Relaxed structures from a DFT study of Be on Ga's site next to F on O's site in Ga2O3 (C2/m)

They can include metastable forms and reference structures, such as a clean host or a free molecule. Learned potentials proposed many of the starting structures, and made any amorphous part.

A periodic cell (BeFGa67O101, charge +1, net moment 1 μB), relaxed in HSE06:
170
Lattice="-3.3664 -4.563 -11.2802 -1.3865 -12.168 5.6401 -10.8923 6.084 -5.6401" pbc="T T T"
Ga -13.566 1.526 -15.263
O -13.089 -4.575 -13.45
O -13.101 -1.507 -13.492
O -13.094 1.534 -13.49
Ga -10.185 -3.024 -12.965
Ga -10.204 0.024 -12.938
O -9.217 -1.5 -12.653
O -9.233 -4.557 -12.628
Ga -13.465 -6.083 -12.285
Ga -13.432 -3.021 -12.344
Ga -13.432 0.016 -12.33
O -5.416 -4.566 -11.652
O -11.541 -3.029 -11.667
O -11.549 0.011 -11.64
O -11.525 -6.085 -11.534
O -13.575 -7.572 -10.861
O -7.477 -6.09 -10.904
O -13.561 -4.603 -10.862
O -7.475 -3.047 -10.912
O -13.59 -1.528 -10.916
Ga -11.689 -7.682 -10.314
Ga -11.671 -4.47 -10.313
Ga -11.711 -10.674 -10.238
Ga -5.572 -6.085 -10.234
Ga -5.583 -3.043 -10.232
Ga -11.713 -1.497 -10.216
Ga -11.712 1.529 -10.224
O -3.653 -6.08 -9.924
O -9.818 -4.576 -9.882
O -9.801 -1.528 -9.916
O -9.792 1.515 -9.922
O -9.844 -7.6 -9.825
Ga -8.816 -9.127 -9.621
Ga -8.814 -6.088 -9.605
Ga -8.814 -3.047 -9.613
Ga -8.812 -0.01 -9.618
O -12.048 -12.171 -9.077
O -12.032 -9.108 -9.082
O -5.898 -7.608 -9.07
O -5.915 -4.567 -9.077
O -12.029 -3.057 -9.081
O -5.919 -1.52 -9.073
O -12.047 0.007 -9.062
O -11.998 3.069 -9.091
F -11.985 -6.127 -8.766
O -8.369 -12.15 -7.846
O -8.421 -9.092 -7.831
O -8.363 -6.107 -7.833
O -8.4 -3.077 -7.831
O -8.37 -0.02 -7.84
Ga -5.453 -10.65 -7.296
Ga -11.656 -9.099 -7.306
Ga -5.409 -7.605 -7.304
Ga -5.471 -4.564 -7.296
Ga -11.579 -3.138 -7.293
Ga -5.451 -1.512 -7.295
Ga -11.587 -0.036 -7.283
Ga -11.589 3.031 -7.303
Be -11.618 -5.987 -7.096
O -4.47 -12.173 -6.994
O -10.627 -10.597 -7.014
O -4.443 -9.139 -7.001
O -4.451 -6.071 -7.011
O -10.684 -4.708 -6.99
O -4.478 -3.044 -7.009
O -10.622 -1.574 -7.006
O -10.61 1.503 -7.005
O -10.597 4.559 -7.038
O -10.72 -7.464 -6.89
Ga -8.69 -13.682 -6.693
Ga -8.702 -10.638 -6.683
Ga -8.766 -4.592 -6.678
Ga -2.575 -3.037 -6.686
Ga -8.71 -1.541 -6.677
Ga -8.695 1.508 -6.692
Ga -8.601 -7.592 -6.649
O -12.872 -6.067 -6.055
O -6.809 -13.688 -6.008
O -6.804 -10.636 -6.009
O -12.958 -9.117 -6.009
O -6.753 -7.61 -6.003
O -6.812 -4.57 -6.003
O -6.807 -1.529 -6.001
O -6.804 1.519 -6.017
O -8.858 -12.156 -5.279
O -8.836 -9.108 -5.288
O -8.822 -6.1 -5.276
O -2.706 -4.553 -5.27
O -8.865 -3.057 -5.267
O -2.712 -1.51 -5.279
O -8.855 -0.009 -5.268
O -8.849 3.044 -5.289
Ga -6.968 -12.167 -4.593
Ga -6.936 -9.131 -4.586
Ga -13.108 -7.579 -4.647
Ga -6.93 -6.074 -4.592
Ga -6.964 -3.047 -4.605
Ga -6.966 -0.01 -4.596
Ga -6.955 3.033 -4.606
O -11.123 -7.61 -4.497
O -5.052 -15.209 -4.276
O -5.052 -12.164 -4.276
O -5.028 -9.125 -4.276
O -5.027 -6.081 -4.266
O -5.049 -3.04 -4.261
O -5.054 0.003 -4.267
O -11.163 -4.549 -4.242
O -11.181 -1.512 -4.24
O -11.175 1.52 -4.25
Ga -4.078 -13.688 -3.97
Ga -4.061 -10.648 -3.97
Ga -10.181 -9.145 -4
Ga -4.043 -7.604 -3.975
Ga -10.183 -6.072 -4.009
Ga -4.051 -4.555 -3.975
Ga -4.061 -1.515 -3.983
Ga -10.185 0.002 -3.956
Ga -10.192 3.048 -3.99
Ga -10.187 -3.025 -3.949
O -7.297 -10.644 -3.434
O -7.28 -7.604 -3.442
O -7.297 -4.564 -3.435
O -7.306 -1.529 -3.416
O -7.304 1.521 -3.446
O -3.603 -13.696 -2.207
O -3.589 -10.639 -2.209
O -9.763 -9.126 -2.226
O -3.589 -7.603 -2.202
O -9.76 -6.107 -2.229
O -3.606 -4.555 -2.195
O -9.728 -3.034 -2.164
O -3.615 -1.519 -2.201
O -3.613 1.522 -2.208
Ga -6.826 -10.655 -1.657
Ga -6.828 -7.612 -1.665
Ga -6.819 -4.571 -1.673
Ga -6.842 -1.519 -1.644
O -5.833 -12.17 -1.373
O -5.843 -9.13 -1.372
O -5.844 -6.089 -1.367
O -11.992 -4.563 -1.356
O -5.869 -3.041 -1.32
Ga -3.884 -12.161 -1.061
Ga -10.087 -4.588 -1.067
Ga -3.926 -9.126 -1.043
Ga -10.077 -7.619 -1.049
Ga -3.928 -6.087 -1.042
Ga -3.936 -3.038 -1.037
Ga -3.94 0.003 -1.046
O -2.039 -9.127 -0.36
O -8.185 -7.607 -0.375
O -2.045 -6.082 -0.351
O -8.184 -4.578 -0.382
O -2.043 -3.041 -0.364
O -4.085 -10.657 0.359
O -4.095 -7.604 0.366
O -10.231 -6.072 0.36
O -4.104 -4.553 0.377
Ga -2.178 -10.653 1.008
Ga -2.203 -7.61 1.053
Ga -2.2 -4.566 1.05
O -6.43 -9.129 1.365
O -6.436 -6.082 1.366
Ga -5.434 -10.65 1.647
Ga -5.443 -7.607 1.654
O -2.489 -12.174 2.185
O -2.538 -9.136 2.2
O -2.55 -6.082 2.213
Ga -2.087 -12.172 3.974
Ga -2.095 -9.13 3.975

A periodic cell (BeFGa67O101), relaxed in HSE06:
170
Lattice="-3.3664 -4.563 -11.2802 -1.3865 -12.168 5.6401 -10.8923 6.084 -5.6401" pbc="T T T"
Ga -13.568 1.527 -15.256
O -13.107 -4.562 -13.477
O -13.109 -1.512 -13.486
O -13.103 1.526 -13.485
Ga -10.191 -3.013 -12.958
Ga -10.204 0.058 -12.931
O -9.224 -1.483 -12.654
O -9.225 -4.547 -12.647
Ga -13.455 -6.081 -12.321
Ga -13.452 -3.029 -12.338
Ga -13.443 0.009 -12.325
O -11.548 -3.032 -11.666
O -11.538 -6.08 -11.628
O -5.415 -4.56 -11.646
O -11.553 0.009 -11.639
O -13.587 -7.588 -10.901
O -7.471 -6.082 -10.911
O -13.589 -4.577 -10.906
O -7.473 -3.04 -10.916
O -13.599 -1.529 -10.913
Ga -11.686 -7.65 -10.307
Ga -11.687 -4.514 -10.312
Ga -11.714 -10.648 -10.216
Ga -5.578 -6.081 -10.232
Ga -5.578 -3.037 -10.235
Ga -11.716 -1.516 -10.221
Ga -11.709 1.525 -10.233
O -9.812 -7.594 -9.904
O -3.66 -6.078 -9.91
O -9.813 -4.576 -9.905
O -9.802 -1.53 -9.919
O -9.797 1.512 -9.905
Ga -8.817 -9.121 -9.623
Ga -8.811 -6.085 -9.599
Ga -8.819 -3.051 -9.623
Ga -8.815 -0.011 -9.62
O -12.043 -12.162 -9.07
O -12.028 -9.091 -9.083
O -5.905 -7.606 -9.077
F -12.038 -6.082 -9.106
O -5.906 -4.556 -9.077
O -12.029 -3.075 -9.086
O -5.911 -1.516 -9.076
O -12.047 -0.006 -9.069
O -12.04 3.044 -9.077
O -8.37 -12.146 -7.845
O -8.396 -9.094 -7.841
O -8.307 -6.084 -7.844
O -8.396 -3.076 -7.842
O -8.371 -0.026 -7.843
Ga -5.462 -10.647 -7.301
Ga -11.585 -8.992 -7.298
Ga -5.466 -7.6 -7.296
Ga -5.46 -4.558 -7.297
Ga -11.583 -3.172 -7.301
Ga -5.435 -1.512 -7.3
Ga -11.584 -0.052 -7.293
Ga -11.586 3.021 -7.301
O -4.473 -12.17 -7.008
O -10.627 -10.569 -7.018
O -4.471 -9.125 -7.009
O -10.666 -7.436 -6.983
O -4.468 -6.082 -7.009
O -10.665 -4.729 -6.982
O -4.457 -3.041 -7.014
O -10.624 -1.597 -7.016
O -10.609 1.489 -7.006
O -10.602 4.55 -6.999
Be -11.449 -6.082 -6.826
Ga -8.696 -13.674 -6.692
Ga -8.714 -10.623 -6.686
Ga -8.745 -7.575 -6.686
Ga -8.742 -4.593 -6.686
Ga -2.539 -3.034 -6.686
Ga -8.708 -1.548 -6.687
Ga -8.691 1.501 -6.685
O -6.806 -13.685 -6.01
O -6.812 -10.638 -6.011
O -12.932 -9.111 -6.003
O -6.808 -7.605 -6.001
O -12.833 -6.084 -6.003
O -6.805 -4.56 -6.004
O -6.799 -1.529 -6.016
O -6.793 1.508 -6.013
O -8.86 -12.16 -5.279
O -8.865 -9.115 -5.277
O -8.845 -6.084 -5.26
O -2.707 -4.561 -5.274
O -8.859 -3.052 -5.278
O -2.692 -1.508 -5.285
O -8.853 -0.01 -5.277
O -8.848 3.04 -5.271
Ga -6.967 -12.161 -4.599
Ga -6.966 -9.118 -4.603
Ga -13.076 -7.593 -4.608
Ga -6.953 -6.086 -4.604
Ga -6.954 -3.048 -4.613
Ga -6.953 -0.005 -4.607
Ga -6.952 3.043 -4.597
O -5.047 -15.204 -4.274
O -5.046 -12.165 -4.281
O -5.045 -9.125 -4.275
O -5.04 -6.082 -4.27
O -5.036 -3.036 -4.272
O -11.18 -1.519 -4.258
O -5.039 -0.001 -4.275
O -11.182 1.523 -4.264
O -11.169 -7.609 -4.238
O -11.166 -4.564 -4.232
Ga -4.062 -13.685 -3.981
Ga -4.062 -10.644 -3.982
Ga -10.195 -9.137 -3.97
Ga -4.058 -7.605 -3.978
Ga -10.181 -6.089 -3.956
Ga -4.053 -4.56 -3.98
Ga -10.189 -3.036 -3.969
Ga -4.04 -1.517 -3.991
Ga -10.193 0.003 -3.977
Ga -10.2 3.049 -3.982
O -7.295 -10.643 -3.438
O -7.294 -7.604 -3.432
O -7.291 -4.562 -3.442
O -7.295 -1.524 -3.442
O -7.292 1.522 -3.446
O -3.579 -13.69 -2.216
O -3.579 -10.646 -2.217
O -9.74 -9.143 -2.195
O -3.595 -7.609 -2.206
O -9.729 -6.094 -2.184
O -3.606 -4.562 -2.201
O -9.735 -3.038 -2.189
O -3.61 -1.516 -2.205
O -3.613 1.531 -2.208
Ga -6.821 -10.658 -1.662
Ga -6.835 -7.613 -1.658
Ga -6.824 -4.568 -1.675
Ga -6.829 -1.513 -1.67
O -5.818 -12.17 -1.38
O -5.841 -9.132 -1.372
O -5.847 -6.09 -1.37
O -11.991 -4.567 -1.359
O -5.855 -3.039 -1.363
Ga -3.857 -12.168 -1.06
Ga -3.923 -9.133 -1.047
Ga -10.074 -7.62 -1.036
Ga -3.931 -6.089 -1.046
Ga -10.082 -4.572 -1.047
Ga -3.935 -3.038 -1.044
Ga -3.938 0.006 -1.048
O -2.037 -9.141 -0.363
O -8.181 -7.612 -0.359
O -2.043 -6.092 -0.36
O -8.178 -4.567 -0.38
O -2.045 -3.044 -0.365
O -4.078 -10.663 0.353
O -4.094 -7.61 0.364
O -10.231 -6.074 0.377
O -4.101 -4.561 0.368
Ga -2.181 -10.665 1.03
Ga -2.201 -7.614 1.043
Ga -2.205 -4.565 1.046
O -6.423 -9.13 1.364
O -6.432 -6.081 1.361
Ga -5.427 -10.651 1.646
Ga -5.443 -7.603 1.655
O -2.539 -12.171 2.21
O -2.539 -9.136 2.199
O -2.547 -6.086 2.204
Ga -2.083 -12.18 3.982
Ga -2.091 -9.133 3.975

A periodic cell (BeFGa67O101, charge +1, net moment 1 μB), relaxed in DD-r2SCAN (26.5% exact exchange):
170
Lattice="-3.3153 -4.5262 -11.2031 -1.3831 -12.0698 5.6015 -10.7797 6.0349 -5.6015" pbc="T T T"
Ga -13.404 1.513 -15.156
O -12.931 -4.538 -13.359
O -12.944 -1.496 -13.397
O -12.931 1.523 -13.396
Ga -10.072 -3.003 -12.872
Ga -10.089 0.017 -12.849
O -9.104 -1.492 -12.567
O -9.121 -4.524 -12.544
Ga -13.278 -2.999 -12.254
Ga -13.313 -6.034 -12.204
Ga -13.279 0.016 -12.243
O -5.343 -4.53 -11.567
O -11.409 -3.007 -11.579
O -11.415 0.01 -11.555
O -11.395 -6.038 -11.457
O -13.432 -7.512 -10.793
O -7.389 -6.042 -10.832
O -13.418 -4.565 -10.792
O -7.387 -3.022 -10.841
O -13.445 -1.515 -10.844
Ga -11.563 -7.619 -10.251
Ga -11.584 -10.591 -10.174
Ga -5.502 -6.037 -10.164
Ga -11.547 -4.441 -10.229
Ga -5.513 -3.02 -10.163
Ga -11.584 1.516 -10.15
Ga -11.585 -1.487 -10.147
O -3.603 -6.031 -9.847
O -9.708 -4.538 -9.811
O -9.692 -1.514 -9.843
O -9.684 1.505 -9.849
O -9.74 -7.536 -9.74
Ga -8.712 -9.052 -9.553
Ga -8.706 -6.037 -9.539
Ga -8.708 -3.021 -9.546
Ga -8.707 -0.007 -9.549
O -11.924 -12.074 -9.013
O -11.918 -9.037 -9.031
O -5.834 -7.546 -9.004
O -5.852 -4.531 -9.013
O -11.909 -3.029 -9.016
O -5.855 -1.509 -9.01
O -11.926 0.006 -8.999
O -11.889 3.04 -9.024
F -11.872 -6.049 -8.741
O -8.27 -12.052 -7.791
O -8.317 -9.019 -7.777
O -8.259 -6.057 -7.779
O -8.296 -3.051 -7.777
O -8.266 -0.019 -7.785
Ga -5.402 -13.582 -7.255
Ga -11.557 -9.048 -7.271
Ga -5.341 -7.544 -7.254
Ga -11.472 3.007 -7.251
Ga -5.394 -10.564 -7.245
Ga -5.411 -4.527 -7.247
Ga -11.462 -3.101 -7.243
Ga -5.391 -1.501 -7.246
Ga -11.469 -0.031 -7.232
Be -11.513 -5.914 -7.071
O -10.515 -10.514 -6.972
O -4.384 -9.068 -6.953
O -4.39 -6.02 -6.965
O -10.567 -4.661 -6.956
O -4.419 -3.02 -6.963
O -10.504 -1.556 -6.959
O -10.494 1.492 -6.958
O -10.485 4.522 -6.986
O -4.413 -12.074 -6.948
O -10.609 -7.402 -6.921
Ga -8.594 -13.573 -6.646
Ga -8.608 -10.552 -6.635
Ga -8.489 -7.531 -6.604
Ga -8.667 -4.553 -6.631
Ga -2.535 -3.011 -6.635
Ga -8.611 -1.527 -6.631
Ga -8.597 1.496 -6.643
O -6.731 -13.577 -5.962
O -6.728 -10.548 -5.963
O -12.817 -9.043 -5.961
O -6.668 -7.548 -5.956
O -12.731 -6.018 -6.017
O -6.734 -4.535 -5.958
O -6.728 -1.518 -5.956
O -6.723 1.503 -5.969
O -8.752 -9.028 -5.257
O -8.757 3.018 -5.253
O -8.768 -12.057 -5.246
O -8.739 -6.058 -5.248
O -2.671 -4.516 -5.237
O -8.773 -3.034 -5.235
O -2.67 -1.497 -5.246
O -8.762 -0.01 -5.234
Ga -6.897 -12.07 -4.562
Ga -6.867 -9.059 -4.553
Ga -12.961 -7.52 -4.603
Ga -6.86 -6.026 -4.56
Ga -6.889 -3.023 -4.575
Ga -6.89 -0.01 -4.563
Ga -6.881 3.007 -4.572
O -11.023 -7.55 -4.422
O -4.999 -15.089 -4.243
O -5 -12.067 -4.244
O -4.977 -9.051 -4.242
O -4.974 -6.032 -4.233
O -11.052 -4.514 -4.213
O -4.993 -3.015 -4.229
O -11.069 -1.501 -4.207
O -4.996 0.001 -4.235
O -11.064 1.507 -4.216
Ga -10.08 -9.062 -3.965
Ga -10.083 -6.032 -3.976
Ga -4.004 -1.504 -3.956
Ga -10.082 3.022 -3.96
Ga -4.029 -13.58 -3.944
Ga -4.013 -10.562 -3.943
Ga -3.993 -7.542 -3.947
Ga -3.999 -4.519 -3.947
Ga -10.078 -3.003 -3.922
Ga -10.075 0.001 -3.928
O -7.23 -10.559 -3.409
O -7.214 -7.543 -3.417
O -7.229 -4.527 -3.412
O -7.237 -1.518 -3.394
O -7.235 1.506 -3.419
O -3.551 -13.587 -2.194
O -3.54 -10.555 -2.196
O -9.652 -9.056 -2.205
O -3.543 -7.543 -2.186
O -9.651 -6.056 -2.21
O -3.561 -4.519 -2.179
O -9.624 -3.01 -2.151
O -3.568 -1.508 -2.186
O -3.565 1.509 -2.193
Ga -6.766 -7.552 -1.653
Ga -6.755 -4.536 -1.664
Ga -6.762 -10.571 -1.645
Ga -6.78 -1.508 -1.633
O -5.77 -12.074 -1.367
O -5.781 -9.058 -1.365
O -5.784 -6.042 -1.36
O -11.874 -4.525 -1.349
O -5.81 -3.017 -1.309
Ga -3.842 -12.065 -1.052
Ga -9.987 -4.551 -1.059
Ga -3.884 -9.053 -1.036
Ga -9.979 -7.558 -1.043
Ga -3.888 -6.039 -1.033
Ga -3.895 -3.014 -1.029
Ga -3.899 0.002 -1.038
O -2.016 -9.051 -0.353
O -8.103 -7.547 -0.367
O -8.102 -4.541 -0.378
O -2.02 -3.017 -0.354
O -2.022 -6.032 -0.344
O -4.046 -10.571 0.352
O -4.059 -7.542 0.361
O -10.138 -6.026 0.354
O -4.069 -4.515 0.372
Ga -2.159 -10.566 1.003
Ga -2.185 -7.547 1.046
Ga -2.181 -4.529 1.044
O -6.371 -9.056 1.359
O -6.38 -6.032 1.361
Ga -5.377 -10.564 1.636
Ga -5.389 -7.545 1.644
O -2.485 -12.072 2.171
O -2.526 -9.061 2.187
O -2.538 -6.032 2.2
Ga -2.079 -12.073 3.947

A periodic cell (BeFGa67O101), relaxed in DD-r2SCAN (26.5% exact exchange):
170
Lattice="-3.3153 -4.5262 -11.2031 -1.3831 -12.0698 5.6015 -10.7797 6.0349 -5.6015" pbc="T T T"
Ga -13.408 1.514 -15.152
O -12.95 -4.525 -13.382
O -12.953 -1.501 -13.393
O -12.947 1.513 -13.392
Ga -10.077 -2.989 -12.868
Ga -10.09 0.056 -12.843
O -9.114 -4.511 -12.561
O -9.112 -1.472 -12.569
Ga -13.3 -3.004 -12.251
Ga -13.303 -6.032 -12.234
Ga -13.293 0.009 -12.24
O -5.341 -4.524 -11.563
O -11.416 -3.007 -11.58
O -11.421 0.008 -11.555
O -11.405 -6.031 -11.538
O -13.441 -7.525 -10.827
O -7.384 -6.033 -10.839
O -13.443 -4.541 -10.831
O -7.385 -3.015 -10.844
O -13.455 -1.516 -10.841
Ga -11.558 -7.587 -10.23
Ga -5.508 -6.033 -10.163
Ga -11.559 -4.478 -10.235
Ga -5.509 -3.013 -10.165
Ga -11.589 -1.503 -10.152
Ga -11.582 1.514 -10.162
Ga -11.586 -10.563 -10.147
O -9.702 -7.533 -9.83
O -3.61 -6.03 -9.839
O -9.704 -4.539 -9.832
O -9.693 -1.517 -9.847
O -9.689 1.501 -9.834
Ga -8.71 -9.047 -9.555
Ga -8.712 -3.026 -9.555
Ga -8.709 -0.01 -9.553
Ga -8.704 -6.036 -9.531
O -11.92 -12.065 -9.007
O -11.907 -9.02 -9.019
O -5.841 -7.546 -9.014
F -11.912 -6.033 -9.034
O -5.842 -4.52 -9.014
O -11.908 -3.047 -9.022
O -5.846 -1.504 -9.012
O -11.925 -0.005 -9.006
O -11.919 3.021 -9.014
O -8.268 -12.048 -7.791
O -8.291 -9.021 -7.787
O -8.204 -6.035 -7.789
O -8.292 -3.049 -7.788
O -8.269 -0.024 -7.788
Ga -5.401 -10.561 -7.25
Ga -11.464 -3.143 -7.251
Ga -11.468 2.997 -7.251
Ga -11.467 -8.922 -7.248
Ga -5.406 -7.54 -7.246
Ga -5.4 -4.522 -7.247
Ga -5.374 -1.5 -7.249
Ga -11.466 -0.05 -7.243
O -4.415 -12.071 -6.961
O -10.511 -10.485 -6.971
O -4.413 -9.052 -6.962
O -4.411 -6.033 -6.963
O -4.4 -3.017 -6.967
O -10.508 -1.582 -6.969
O -10.493 1.479 -6.959
O -10.487 4.514 -6.954
O -10.546 -7.381 -6.942
O -10.545 -4.685 -6.94
Be -11.332 -6.033 -6.796
Ga -8.6 -13.565 -6.646
Ga -8.617 -10.538 -6.64
Ga -8.644 -7.515 -6.639
Ga -8.642 -4.554 -6.639
Ga -2.501 -3.01 -6.639
Ga -8.61 -1.533 -6.639
Ga -8.594 1.491 -6.638
O -6.728 -13.574 -5.965
O -6.734 -10.552 -5.965
O -12.796 -9.039 -5.957
O -6.73 -7.544 -5.955
O -12.702 -6.034 -5.963
O -6.726 -4.522 -5.958
O -6.72 -1.516 -5.969
O -6.715 1.496 -5.967
O -2.659 -1.496 -5.252
O -8.769 -12.061 -5.245
O -8.773 -9.04 -5.244
O -8.753 -6.034 -5.227
O -2.675 -4.524 -5.241
O -8.768 -3.027 -5.243
O -8.762 -0.01 -5.242
O -8.757 3.014 -5.238
Ga -6.895 -12.063 -4.566
Ga -6.894 -9.044 -4.57
Ga -12.945 -7.532 -4.577
Ga -6.881 -6.036 -4.571
Ga -6.881 -3.023 -4.579
Ga -6.88 -0.005 -4.573
Ga -6.879 3.018 -4.564
O -4.993 -15.082 -4.243
O -4.994 -12.066 -4.248
O -4.993 -9.05 -4.243
O -11.058 -7.547 -4.207
O -4.987 -6.033 -4.237
O -11.054 -4.526 -4.201
O -4.983 -3.011 -4.239
O -11.068 -1.506 -4.225
O -4.985 -0.001 -4.242
O -11.07 1.51 -4.231
Ga -4.014 -13.575 -3.953
Ga -4.013 -10.557 -3.954
Ga -4.007 -7.543 -3.95
Ga -4.003 -4.522 -3.951
Ga -3.989 -1.504 -3.962
Ga -10.09 3.023 -3.953
Ga -10.086 -9.063 -3.941
Ga -10.072 -6.039 -3.93
Ga -10.079 -3.012 -3.939
Ga -10.084 0.003 -3.947
O -7.228 -10.557 -3.412
O -7.227 -7.542 -3.407
O -7.224 -4.525 -3.416
O -7.228 -1.511 -3.415
O -7.225 1.509 -3.421
O -3.534 -13.58 -2.202
O -3.532 -10.558 -2.203
O -9.635 -9.068 -2.179
O -3.548 -7.546 -2.19
O -9.625 -6.043 -2.17
O -3.56 -4.525 -2.186
O -9.63 -3.013 -2.172
O -3.563 -1.504 -2.19
O -3.566 1.518 -2.193
Ga -6.761 -4.531 -1.662
Ga -6.767 -1.501 -1.655
Ga -6.757 -10.572 -1.65
Ga -6.772 -7.551 -1.646
O -5.756 -12.071 -1.372
O -5.78 -9.057 -1.364
O -5.786 -6.041 -1.363
O -11.872 -4.53 -1.351
O -5.795 -3.014 -1.354
Ga -3.815 -12.069 -1.053
Ga -3.881 -9.058 -1.039
Ga -9.975 -7.557 -1.029
Ga -3.889 -6.039 -1.037
Ga -9.981 -4.534 -1.038
Ga -3.894 -3.014 -1.036
Ga -3.897 0.006 -1.04
O -2.013 -9.064 -0.356
O -8.1 -7.55 -0.352
O -2.019 -6.042 -0.353
O -8.097 -4.53 -0.371
O -2.021 -3.019 -0.359
O -4.041 -10.575 0.347
O -4.057 -7.548 0.358
O -10.137 -6.026 0.371
O -4.064 -4.524 0.362
Ga -2.163 -10.577 1.022
Ga -2.183 -7.552 1.036
Ga -2.187 -4.528 1.038
O -6.365 -9.056 1.358
O -6.374 -6.032 1.356
Ga -5.372 -10.565 1.635
Ga -5.388 -7.542 1.645
O -2.525 -12.071 2.194
O -2.526 -9.062 2.186
O -2.534 -6.037 2.19
Ga -2.082 -9.058 3.948
Ga -2.074 -12.08 3.954

A periodic cell (BeFGa67O101, charge +1, net moment 1 μB), relaxed in r2SCAN:
170
Lattice="-3.3555 -4.5596 -11.2827 -1.3864 -12.1589 5.6413 -10.8701 6.0794 -5.6413" pbc="T T T"
Ga -13.531 1.524 -15.261
O -13.044 -4.57 -13.454
O -13.055 -1.509 -13.491
O -13.052 1.528 -13.492
Ga -10.17 -3.019 -12.965
Ga -10.184 0.033 -12.941
O -9.194 -1.496 -12.661
O -9.209 -4.553 -12.637
Ga -13.431 -6.078 -12.292
Ga -13.404 -3.022 -12.341
Ga -13.404 0.012 -12.331
O -11.514 -3.028 -11.657
O -5.398 -4.564 -11.65
O -11.52 0.011 -11.636
O -11.501 -6.081 -11.539
O -13.553 -7.57 -10.872
O -7.459 -6.085 -10.916
O -13.541 -4.596 -10.873
O -7.459 -3.045 -10.923
O -13.566 -1.526 -10.923
Ga -11.667 -7.663 -10.297
Ga -11.651 -4.482 -10.297
Ga -11.684 -10.658 -10.232
Ga -5.559 -6.081 -10.237
Ga -5.57 -3.04 -10.236
Ga -11.689 -1.502 -10.219
Ga -11.684 1.525 -10.231
O -3.644 -6.077 -9.925
O -9.794 -4.573 -9.879
O -9.78 -1.529 -9.912
O -9.771 1.512 -9.914
O -9.815 -7.593 -9.824
Ga -8.786 -9.121 -9.62
Ga -8.782 -6.081 -9.604
Ga -8.788 -3.045 -9.614
Ga -8.786 -0.013 -9.616
O -12.036 -12.159 -9.077
O -12.021 -9.097 -9.077
O -5.903 -7.602 -9.073
O -5.917 -4.563 -9.08
O -12.021 -3.058 -9.079
O -5.922 -1.52 -9.075
O -12.037 0.005 -9.066
O -11.99 3.065 -9.095
F -11.967 -6.113 -8.827
O -8.33 -12.145 -7.848
O -8.377 -9.088 -7.834
O -8.314 -6.096 -7.836
O -8.359 -3.071 -7.834
O -8.333 -0.019 -7.84
Ga -5.446 -10.642 -7.301
Ga -11.602 -9.06 -7.303
Ga -5.417 -7.6 -7.305
Ga -5.461 -4.56 -7.301
Ga -11.555 -3.142 -7.296
Ga -5.441 -1.511 -7.3
Ga -11.566 -0.039 -7.29
Ga -11.568 3.027 -7.307
Be -11.551 -6.019 -7.081
O -10.568 4.555 -7.051
O -4.457 -12.164 -7.001
O -10.599 -10.584 -7.019
O -4.436 -9.13 -7.006
O -4.443 -6.071 -7.018
O -10.651 -4.711 -7.003
O -4.461 -3.042 -7.016
O -10.596 -1.576 -7.012
O -10.585 1.5 -7.012
O -10.669 -7.454 -6.908
Ga -8.671 -13.673 -6.696
Ga -8.682 -10.633 -6.688
Ga -8.629 -7.584 -6.658
Ga -8.738 -4.584 -6.681
Ga -2.557 -3.037 -6.692
Ga -8.687 -1.539 -6.68
Ga -8.675 1.505 -6.687
O -12.832 -6.074 -6.055
O -6.791 -13.679 -6.003
O -6.788 -10.629 -6.005
O -12.918 -9.107 -6.005
O -6.755 -7.603 -5.999
O -6.793 -4.564 -5.999
O -6.787 -1.527 -5.996
O -6.784 1.517 -6.01
O -8.843 -12.15 -5.286
O -8.829 -9.104 -5.292
O -8.812 -6.089 -5.278
O -2.701 -4.549 -5.278
O -8.849 -3.052 -5.274
O -2.709 -1.51 -5.291
O -8.839 -0.008 -5.274
O -8.834 3.042 -5.291
Ga -13.089 -7.575 -4.653
Ga -6.958 -12.157 -4.594
Ga -6.93 -9.12 -4.593
Ga -6.922 -6.073 -4.597
Ga -6.951 -3.045 -4.604
Ga -6.95 -0.008 -4.595
Ga -6.939 3.033 -4.602
O -11.108 -7.603 -4.434
O -5.045 -15.2 -4.274
O -5.046 -12.154 -4.273
O -5.025 -9.116 -4.273
O -5.021 -6.077 -4.265
O -5.04 -3.039 -4.257
O -5.042 0.002 -4.265
O -11.142 -4.545 -4.24
O -11.161 -1.51 -4.238
O -11.156 1.519 -4.248
Ga -4.069 -13.679 -3.971
Ga -4.054 -10.638 -3.971
Ga -10.147 -9.149 -3.985
Ga -4.032 -7.598 -3.974
Ga -10.146 -6.057 -3.991
Ga -4.038 -4.553 -3.975
Ga -4.048 -1.516 -3.984
Ga -10.161 0.003 -3.954
Ga -10.167 3.044 -3.983
Ga -10.161 -3.02 -3.947
O -7.303 -10.634 -3.436
O -7.287 -7.598 -3.44
O -7.301 -4.562 -3.435
O -7.307 -1.527 -3.418
O -7.305 1.52 -3.444
O -3.575 -13.686 -2.212
O -3.561 -10.632 -2.214
O -9.72 -9.12 -2.215
O -3.564 -7.598 -2.203
O -9.716 -6.097 -2.216
O -3.58 -4.552 -2.199
O -9.692 -3.031 -2.166
O -3.588 -1.519 -2.205
O -3.586 1.519 -2.21
Ga -6.818 -10.647 -1.661
Ga -6.82 -7.606 -1.666
Ga -6.815 -4.567 -1.674
Ga -6.836 -1.517 -1.646
O -5.817 -12.161 -1.381
O -5.828 -9.124 -1.378
O -5.83 -6.084 -1.373
O -11.966 -4.559 -1.363
O -5.856 -3.038 -1.325
Ga -3.871 -12.153 -1.067
Ga -10.064 -4.576 -1.055
Ga -3.916 -9.12 -1.047
Ga -10.054 -7.61 -1.04
Ga -3.919 -6.082 -1.045
Ga -3.927 -3.036 -1.042
Ga -3.932 0.002 -1.049
O -2.03 -9.124 -0.356
O -8.165 -7.601 -0.364
O -8.165 -4.571 -0.369
O -2.035 -3.039 -0.36
O -2.037 -6.079 -0.347
O -4.075 -10.654 0.35
O -4.089 -7.601 0.358
O -10.216 -6.068 0.36
O -4.098 -4.551 0.367
Ga -2.173 -10.646 1.007
Ga -2.201 -7.604 1.052
Ga -2.197 -4.563 1.05
O -6.417 -9.124 1.369
O -6.423 -6.078 1.372
Ga -5.416 -10.643 1.648
Ga -5.427 -7.602 1.657
O -2.504 -12.165 2.183
O -2.55 -9.131 2.199
O -2.565 -6.077 2.212
Ga -2.089 -12.162 3.972
Ga -2.098 -9.123 3.972
